formula; space group; case; functional; remark; result
cubic ordered Ga0.75Al0.25P; P-43m; substitutional Zn on the Al site (Zn_Al), chemically ordered alloy; r2SCAN with HSE06 band edges; this method missed its lab check; "maximum stable charge state 0.00 e; q_min (lowest stable charge state) -1 e"
stibnite antimony trisulfide; -; substitutional Si on the S site (Si_S), at the 4c position, 3 × Sb at ⟨d⟩ = 2.75 Å; r2SCAN+rVV10 with HSE06 band edges; "a lower state may be missing; a further charge may be stable"; "maximum stable charge state 4 e; q_min (lowest stable charge state) -2 e"
cubic ordered ZnSe0.25S0.75; P-43m; substitutional F on the Se site (F_Se), chemically ordered alloy; r2SCAN with HSE06 band edges; this method missed its lab check; "maximum stable charge state 1 e; q_min (lowest stable charge state) -1 e"
3R-molybdenum disulfide; -; substitutional Sc on the Mo site (Sc_Mo); HSE06; not checked against measurements; maximum stable charge state 0.00 e
cubic dysprosium oxide (Dy2O3); Ia-3; Ti at an interstitial site (Ti_i); HSE06; "a lower state may be missing; this method missed its lab check"; maximum stable charge state 4 e
YAG (Y3Al5O12); Ia-3d; Fe on Y's site; r2SCAN with HSE06 band edges; "a further charge may be stable; this method missed its lab check"; maximum stable charge state 1 e
ordered Hf0.5Zr0.5O2; P-1; Co at an interstitial site (Co_i), chemically ordered alloy; r2SCAN with HSE06 band edges; "a lower state may be missing; a charge may not be stable; the carriers may be the host's own; a further charge may be stable"; maximum stable charge state 4 e
hexagonal La2O3; P-3m1; Co on La's site; HSE06; "a further charge may be stable; the carriers may be the host's own; a charge may not be stable; this method missed its lab check"; maximum stable charge state 4 e
β-gallium oxide; -; substitutional Si on the O site (Si_O), 4i Wyckoff site, 3 Ga neighbours, mean distance 1.87 Å; r2SCAN with HSE06 band edges; -; maximum stable charge state 6 e
cubic yttrium oxide; -; Co at an interstitial site (Co_i); HSE06; "a lower state may be missing; a charge may not be stable; the carriers may be the host's own; this method missed its lab check"; "maximum stable charge state 4 e; q_min (lowest stable charge state) -2 e"
cubic SrTiO3; Pm-3m; Sc on Sr's site; DD-RSH-CAM; "a further charge may be stable; this method missed its lab check"; "maximum stable charge state 1 e; q_min (lowest stable charge state) 0.00 e"
monoclinic tungsten trioxide (WO3); P2_1/c; substitutional Gd on the W site (Gd_W); r2SCAN with HSE06 band edges; a further charge may be stable; "maximum stable charge state -1 e; q_min (lowest stable charge state) -3 e"
monoclinic arsenic triselenide; -; substitutional Pb on the As site (Pb_As), 4e site, 3-fold Se coordination, ⟨d⟩ = 2.43 Å; DD-RSH-CAM; this method missed its lab check; "maximum stable charge state 1 e; q_min (lowest stable charge state) -1 e"
Al2SbAs; P-4m2; Ag on Al's site, an ordered alloy; HSE06; -; "maximum stable charge state 0.00 e; q_min (lowest stable charge state) -2 e"
wurtzite beryllium oxide; -; substitutional Gd on the Be site (Gd_Be); DD-RSH-CAM; "the carriers may be the host's own; this method missed its lab check"; maximum stable charge state 1 e
cubic ordered Mg0.75Cd0.25Te; P-43m; substitutional Ag on the Cd site (Ag_Cd), chemically ordered alloy; HSE06; a further charge may be stable; "maximum stable charge state 0.00 e; q_min (lowest stable charge state) -1 e"
Pb2ZrTiO6; R3m; vanadium (V, which isn't a vacancy) on Pb's site, on the 3a site with 9 O neighbours at a mean 2.77 Å; HSE06; "a charge may not be stable; a further charge may be stable; this method missed its lab check"; "maximum stable charge state 3 e; q_min (lowest stable charge state) -3 e"
β-silicon nitride; P6_3/m; substitutional Cd on the Si site (Cd_Si); HSE06; "a charge may not be stable; a further charge may be stable"; maximum stable charge state 1 e